Ba3Cu2O5, (010) film, about 8 Å thick (on the ordered crystal's own axes) by PBEsol -> WF 3.29 eV